When Si dangling bond back-bonded to two Si and one O near the HfO2/Si(001) interface (0.6 Å into the Si from interface 2, the lower (001) face of Si against HfO2, total charge 0, reaction: among the atoms of Si-F + H2O, a step that breaks Si-F, Hf-O, O-Hf, Hf-O and O-H and forms Si-O, O-Hf, O-H, Hf-F and Hf-O) is calculated with RPBE (remark: one path at one site in one model; a more direct path may be much lower; an end point may not be fully relaxed; not checked against measurements), the energy of the transition state with respect to a lone neutral passivated site and a free H2O molecule is 1.66 eV. We ran r²SCAN on a dangling bond of Si3≡Si• type near the Si(001)/Al2O3 interface (0.5 Å into the Si from interface 2, the lower (001) face of Si against Al2O3, total charge 0, reaction: among the atoms of Si-Cl + H2O, a step that breaks Si-Cl, Al-O and O-H and forms Si-O, Al-Cl and O-H) (remark: one path at one site in one model; a more direct path may be much lower; not checked against measurements) and found that its energy of the transition state with respect to a lone neutral passivated site and a free H2O molecule is 0.62 eV.